Computed values

We ran optB86b-vdW on a bilayer of HfSSe (Se-Hf-S from the bottom) on GaSe sliding from AbbA BcA to AbbA CaB stacking (stacking sequence read from the bottom up, capital letters denote anions, lattice-matched by strain) (remark: not checked against measurements; sensitive to the choice of valence shells) and found that its interlayer binding energy (in AbbA BcA stacking) is 20.36 meV/Å², its barrier to slide out of AbbA BcA stacking is 19.93 meV per unit cell, its sliding barrier per area (out of AbbA BcA stacking) is 1.662 meV/Å², its sliding energy barrier from AbbA CaB stacking is 8.20 meV per unit cell and its peak interlayer shear stress (out of AbbA BcA stacking) is 346 MPa.